Computed values

At the DD-PBE0 level, the fluorine-on-oxygen substitutional defect in InGaZnO4 (amorphous, low density, 5.24 g/cm³) (O site, pre-defect bonds 1.80/1.87 Å to Ga and 1.95 Å to Zn, EF = EC, vs. ½F2 and ½O2) (remark: a learned potential made the glass; not checked against measurements; one site in one model; the ion has left its site, so it's more like an interstitial near a neutral vacancy) shows a formation energy (charge -1) of -0.09 eV.
At the rev-vdW-DF2 level, Ta(CH3O)3 on Si-terminated TaSi2(10-12) (remark: this method missed its lab check; the surface itself rearranges) shows a formation energy (against Ta(s), CH4(g), H2O(g) and H2(g)) of -0.29 eV.
According to r2SCAN+rVV10//rev-vdW-DF2, SiCl2OCH(CH3)2 on the Si-terminated (021) facet of TiSi2 in the C49 structure (axis convention a < c < b) (remark: the same calculation in rev-vdW-DF2 missed its lab check) has a formation energy (against CH4(g), H2O(g), SiH4(g), HCl(g) and H2(g)) of -1.44 eV.
According to HISS, one added water molecule (whole or as two hydroxyls) in amorphous In-Zn oxide (In:Zn = 2:1) (at a site beside a void where it rests at charge 0 as two hydroxyls, with O bonded to Zn at 1.94 Å, In at 2.18 Å, Zn at 2.23 Å, and O bonded to Zn at 2.20 Å, In at 2.20 Å, In at 2.21 Å, Fermi level at the conduction band minimum, against water vapour) (remark: a learned potential made the glass; not checked against measurements, and a related check on crystals missed; without dispersion; one site in one model) has a formation energy (charge 0) of -0.64 eV.